DFT results

When Br3GeIn in R-3, no. 148 is calculated with DFT-PBEsol, the ΔEf is -0.7 eV/atom.
We ran DFT-r2SCAN on As2Cr3Hf3P in P-6, no. 174 and found that its DOS near EF (about ±0.4 eV) is 0.722 states/eV per atom and its mixing energy relative to HfCrP and HfCrAs in the P-62m structure is 13.73 meV atom⁻¹.
We ran DFT-r2SCAN on a neutral Bi vacancy (site 2 of 2) in AsBi3Sc4 in Cmmm, no. 65 (pure-element reservoirs, 32-atom supercell) and found that its formation energy is 2.7 eV.
When the (110) surface plane of CoFePt in I4mm, no. 107 (thickness t = 5.7 Å) is calculated with DFT-HSE06, the calculated band gap is 0.0 eV.
We ran HSE06+D3(BJ) on a 2D sheet of S10Sn2Ti2V in C2/m, no. 12 (1 monolayer) (remark: doubtful: this k-mesh is coarse for a metal) and found that its VBM depth below vacuum is 6.7 eV.
When a neutral Ge-on-Sn antisite defect (next to 1 Ge and 3 Sn) in GeSi2Sn3 in Cm, no. 8 (36-atom supercell) is calculated with DFT-r2SCAN, the DOS near EF (about ±0.4 eV) is 0.053 states/eV per atom.
We ran rVV10 on a 2D sheet of Se6SnVZr in Cm, no. 8 (1 monolayer) and found that its total magnetic moment per atom is 0.1 μB/atom.
When substitutional Cu on the Zn site in B6O13Zn4 in I-43m, no. 217 (sublattice concentration 1/8) is calculated with r2SCAN+D3(BJ), the total spin moment per cell is 1 μB and the largest single-site spin moment (m_max) is 0.691 μB.
We ran rev-vdW-DF2 on GaInSSe2 in R3m, no. 160 and found that its calculated smallest valence-to-conduction band gap at the same k-point is 0.418 eV.
When substitutional Co on the Ni site in GaNi4Sc in F-43m, no. 216 (sublattice concentration 1/16) is calculated with vdW-DF-cx, the DOS near EF (about ±0.4 eV) is 0.797 states/eV per atom.
We ran DFT-r2SCAN on ordered Y3Ta0.5Nb0.5O7 in C2, no. 5 (remark: doubtful) and found that its electron effective mass is 1.36 m₀.
We ran DFT-PBEsol on substitutional Si on the As site (next to 1 Al and 3 Ga) in ordered Ga0.625Al0.375As in P-4m2, no. 115 (sublattice concentration 1/32) (remark: doubtful) and found that its substitution energy E_sub is 1.5 eV.